amorphous Al2O3 film with TiN(001) top and bottom electrodes and 5.2 × 10¹⁴ cm⁻² of extra oxygen, N atom (bonded to 6 Ti at 2.10 to 2.15 Å; 3.0 Å from the defect's centre; 2.2 Å into the electrode from the electrode's other outer plane) at an N vacancy (4.3 Å into the electrode from the electrode's outer plane) in a stack
functional: PBEsol ΔSCF on r2SCAN geometries
remark: atoms' shifts narrowly missed their lab check; one small model of the interface; the stack has a lower, rebuilt form
core-level N 1s binding-energy shift (relative to the same atom without the defect): 0.09 eV
initial-state part of the N 1s shift (relative to the same atom without the defect): 0.07 eV
final-state (screening) part of the N 1s shift (relative to the same atom without the defect): 0.02 eV

titanium-doped tetragonal-phase ZrO2 (P42/nmc), doping level 12.5% of cation sites, εxx = εyy = -2% referred to the polar phase's (001) plane, this phase's own lowest-energy orientation, one SQS realization, Zr28Ti4O64
functional: r2SCAN+rVV10
remark: this method missed its lab check
energy relative to the polar Pca21 film: 14.0 meV per formula unit